Ag₂Au₃Zn in P4/mmm, tetragonal
functional: GGA-PBEsol
bulk elastic modulus: 145 GPa

HfNiZn₂ in F-43m, cubic
functional: DFT-LDA
bulk elastic modulus: 159 GPa

Li₂TlGaS₄ in I-4, tetragonal
functional: GGA-PBEsol
bulk elastic modulus: 41 GPa

MgCd₂ZnSe₄ in R3m, rhombohedral
functional: MACE-MPA-0 (machine-learned potential)
bulk elastic modulus: 44 GPa

Al₂S₂Se in Imm2, orthorhombic
functional: PET-OMAD-S+D3(BJ) (machine-learned potential)
bulk elastic modulus: 40 GPa

BeGeSb₂ in I-42d, tetragonal
functional: GGA-PBEsol
bulk elastic modulus: 58 GPa

AlB3SbAs3 in Cm
functional: PET-OMat-S (machine-learned potential)
bulk elastic modulus: 94 GPa

BaAuCd₃ in I4mm, tetragonal
functional: PET-OMat-S (machine-learned potential)
bulk elastic modulus: 43 GPa

MgZr₄Zn in P4/mmm, tetragonal
functional: GGA-PBEsol
bulk elastic modulus: 63 GPa

Al₂SbAs in P4/mmm, tetragonal
functional: PET-OMat-S (machine-learned potential)
bulk elastic modulus: 60 GPa

CaCuAl₄Ge₂ in R-3m, rhombohedral
functional: GGA-PBEsol
bulk elastic modulus: 72 GPa

MgCd2O3 in P-3m1
functional: r²SCAN
bulk elastic modulus: 153 GPa

Ba₃GaO₅ in I4/mcm, tetragonal
functional: GGA-PBEsol
bulk elastic modulus: 76 GPa

LaPt4Al3 in R-3m
functional: PET-OMat-S (machine-learned potential)
bulk elastic modulus: 129 GPa

CaLaLiS₃ in C2/m, monoclinic
functional: GGA-PBEsol
bulk elastic modulus: 52 GPa

BaGeF in R-3m, rhombohedral
functional: SevenNet-0 (machine-learned potential)
bulk elastic modulus: 52 GPa

NbW3Al4 in Pm
functional: MACE-MPA-0 (machine-learned potential)
bulk elastic modulus: 183 GPa

NaPd₂H in Fd-3m, cubic
functional: GGA-PBEsol
bulk elastic modulus: 79 GPa

MgZrTa in Cmme, orthorhombic
functional: r²SCAN
bulk elastic modulus: 84 GPa

Hf₃C₂N in P-3m1, trigonal
functional: MACE-MPA-0 (machine-learned potential)
bulk elastic modulus: 273 GPa

Li2CdSnSe2Te2 in C2
functional: SevenNet-0 (machine-learned potential)
bulk elastic modulus: 24 GPa

CdHfSb in P4/nmm
functional: PET-OMat-S (machine-learned potential)
bulk elastic modulus: 69 GPa

PtAu₂Cu₉ in P-3m1, trigonal
functional: EAM (force field)
bulk elastic modulus: 100 GPa

Ta₃Nb₃Cd₃Ag in Amm2, orthorhombic
functional: PET-MAD-S 1.6 (machine-learned potential)
bulk elastic modulus: 127 GPa

YRuPdSi₂ in I-4m2, tetragonal
functional: GGA-PBEsol
bulk elastic modulus: 161 GPa

WAg₂ in Immm, orthorhombic
functional: PET-OMat-S (machine-learned potential)
bulk elastic modulus: 147 GPa

Mg₃Cd₂ZnS₆ in P3m1, trigonal
functional: PET-OMat-S+D3(BJ) (machine-learned potential)
bulk elastic modulus: 61 GPa

NiHfN2 in I41/amd
functional: GGA-PBEsol
remark: not the ground state; doubtful
bulk elastic modulus: 265 GPa

SnPb2SiO8 in Cmmm
functional: PET-OMAD-S (machine-learned potential)
bulk elastic modulus: 171 GPa

Ir₅Au in P4/mmm, tetragonal
functional: SG4
bulk elastic modulus: 336 GPa

Hg5S3SeTe in R3m
functional: GGA-PBEsol
bulk elastic modulus: 53 GPa

CuInAg in P2₁/m, monoclinic
functional: GGA-PBEsol
bulk elastic modulus: 103 GPa